First-principles data

When a (11$\bar{2}$0)-oriented surface of Sn$_{4}$AuCo [R$\bar{3}$m, no. 166] (13.4 Å thick) is calculated with N12 (remark: doubtful: it includes the strain energy of another functional's geometry), the specific surface energy is 0.6 J/m2.

When a (100)-oriented surface of TaZr$_{2}$Ge$_{2}$ [P4/mbm, no. 127] (6.9 Å thick) is calculated with r2SCAN+SOC, the average DOS within approximately ±0.2 eV of the Fermi level is 0.902 states/eV per atom.

When a (110)-oriented surface of Al$_{2}$CoRh [Fm$\bar{3}$m, no. 225] (8.2 Å thick) is calculated with HSE06 hybrid DFT (remark: doubtful: it includes the strain energy of another functional's geometry), the specific surface energy is 2.2 J/m2.

We ran r2SCAN meta-GGA on Ge substituting for Si in NbNi9Si2 [P4/mmm] (1 in 8) and found that its unit cell dimension a is 3.548 angstrom, its c-axis length is 10.50 angstrom, its average bond length at the dopant site (12 nearest neighbors) is 2.504 angstrom and its volumetric strain based on volume per atom is 0.475 %.

When the (100) surface of CsThS2F [P21/m] (7.9 Å film) is calculated with SCAN, the ionization potential is 5.4 eV.

When a (110)-oriented surface of NiPt$_{4}$Fe$_{5}$ [Pmmm, no. 47] (6.5 Å thick) is calculated with DFT (PBEsol), the mean nearest-neighbour distance is 2.544 angstrom, the z$_{max}$ − z$_{min}$ of the slab's atomic positions is 4.317 angstrom and the minimum nearest-neighbour distance is 2.433 angstrom.

We ran r2SCAN meta-GGA on a (001)-oriented surface of marcasite-type RuN$_{2}$ (5.3 Å thick) and found that its work function Φ is 3.7 eV.

When lead substituting for aluminum ($\mathrm{Pb_{Al}}$) in Al$_{12}$W [Im$\bar{3}$, no. 204] (substitution level 1/24) is calculated with AM05, the average DOS within approximately ±0.4 eV of the Fermi level is 0.320 states/eV per atom.

We ran PET-OMat-S (machine-learned potential) on Al$_{4}$CuTi$_{5}$ [P4/mmm, no. 123] and found that its atomic volume is 16 Å³ per atom.

We ran WC on a (101)-oriented surface of RhNb [P4/mmm, no. 123] (4.6 Å thick) (remark: doubtful: the cells may differ in a second way, such as a distortion that only some of them made, so their differences needn't come from the stated change) and found that its average DOS within approximately ±0.2 eV of the Fermi level is 1.284 states/eV per atom.

We ran DFT (PBEsol) on Pb substituting for Bi in Sr2In2Bi2As [C2/m] (1 in 8) and found that its average DOS within approximately ±0.4 eV of the Fermi level is 0.344 states/eV per atom.

When selenium substituting for sulfur ($\mathrm{Se_{S}}$) in MgSO$_{4}$ [I$\bar{4}$, no. 82] (substitution level 1/4) is calculated with r2SCAN meta-GGA, the median optical excitation energy is 13.01 eV.

We ran DFT (PBEsol) on AuCa$_{2}$O$_{2}$Br [R$\bar{3}$m, no. 166] and found that its effective mass of electrons is 0.52 m₀.

We ran r2SCAN meta-GGA on CuPt$_{2}$ [R$\bar{3}$m, no. 166] and found that its average DOS within approximately ±0.2 eV of the Fermi level is 0.842 states/eV per atom and its mean Fermi speed is 5.393 10⁵ m/s.

We ran PET-OMat-S (machine-learned potential) on a (110)-oriented surface of IrV$_{2}$Ti [F$\bar{4}$3m, no. 216] (8.5 Å thick) and found that its specific surface energy is 2.3 J/m2.

When InCo$_{3}$Sc$_{2}$ [P6$_{3}$/mmc, no. 194] is calculated with r2SCAN meta-GGA (remark: doubtful), the bulk modulus B$_{0}$ is 112 GPa.

We ran PBEsol+SOC on Ag substituting for Ir (site 2 of 3) in Ir5Rh4Co [P4/mmm] (20% Ag) and found that its average DOS within approximately ±0.4 eV of the Fermi level is 1.189 states/eV per atom, its total spin magnetic moment of the cell is 1.689 Bohr magnetons, its highest spin moment of any atom is 1.531 Bohr magnetons and its largest magnitude of the atomic orbital moment μ$_{L}$ is 0.072 Bohr magnetons.

When a neutral vacancy on the sodium sublattice ($\mathrm{V_{Na}}$) (site 1 of 2) in PbCdNa$_{2}$O$_{4}$ [P2/m, no. 10] (supercell of 32 atoms) is calculated with LC-ωPBE, the calculated occupied-unoccupied gap is 4.222 eV, the total spin magnetic moment of the cell is 1 Bohr magnetons and the highest spin moment of any atom is 0.229 Bohr magnetons.

We ran HSEsol on phosphorus substituting for oxygen ($\mathrm{P_{O}}$) (site 3 of 3) in TiCuO$_{3}$ [P$\bar{1}$, no. 2] (substitution level 1/18) (remark: doubtful) and found that its calculated largest spacing between adjacent energy levels near the Fermi level is 1.194 eV.

When the (100) surface of BaPd2GeAs [I4/mmm] (8.8 Å film) is calculated with r2SCAN meta-GGA, the average DOS within approximately ±0.2 eV of the Fermi level is 0.467 states/eV per atom.

When the (110) surface of RuPtNi2Al4 [P4mm] (4.2 Å film) is calculated with HSE06 hybrid DFT (remark: doubtful), the average DOS within approximately ±0.2 eV of the Fermi level is 0.382 states/eV per atom.

When a two-dimensional crystal of Sb$_{2}$S$_{2}$Te [R3m, no. 160] (thickness 1 layer) is calculated with r2SCAN+D3(BJ), the calculated minimum vertical band gap is 1.249 eV.

We ran SevenNet-l3i5 (machine-learned potential) on a (100)-oriented surface of PdSrSb [I4$_{1}$md, no. 109] (11.2 Å thick) and found that its specific surface energy is 0.6 J/m2.

We ran DFT (PBEsol) on In$_{3}$PdZr$_{12}$ [P4/mmm, no. 123] and found that its formation energy from the elements is -0.3 eV/atom.